Simulation summary

## C15H12F2O2 [P-1]
r²SCAN+rVV10 results
valence-band separation Ev1 − Ev2: 0.02 eV

## Ba₆Ga₄La₂O₁₅ [#9]
DFT (r2SCAN) results
valence-band separation Ev1 − Ev2: 0.00 eV

## HfLiNaO₃ [#15]
DFT (r2SCAN) results
valence-band separation Ev1 − Ev2: 0.11 eV

## Na₂O₅Os [#9]
DFT (r2SCAN) results
valence-band separation Ev1 − Ev2: 0.00 eV

## Cs3NaSe2 [Ibam]
r²SCAN+rVV10 results
valence-band separation Ev1 − Ev2: 0.00 eV

## AsPS₃ [#46]
r²SCAN+rVV10 results
valence-band separation Ev1 − Ev2: 0.00 eV

## C12H10AgN5O3 [P-1]
r²SCAN+rVV10 results
valence-band separation Ev1 − Ev2: 0.01 eV

## Cl₂GeIK [#11]
r²SCAN+rVV10 results
valence-band separation Ev1 − Ev2: 0.02 eV